[r²SCAN] underdense amorphous InGaZnO4 of density 5.53 g/cm³, O atom (bonded to 2 Ga and 1 Zn; 2.91 Å from the defect) (the higher in coupling of 2 such) at an O vacancy holding one H (charge -1; as H on metal; the missing O was bonded to 1 Ga and 2 Zn; nearest metals Ga at 1.6 Å, Zn at 2.4 Å, Zn at 2.8 Å, Zn at 3.3 Å and Ga at 3.3 Å) (remark: such values missed their lab check; a learned potential made the glass; metals trap two of the electrons, and in HSE06 such forms are almost never as stable as charge +1): oxygen-17 quadrupolar coupling C_Q = 5.26 MHz, asymmetry parameter of the nuclear quadrupole interaction = 0.69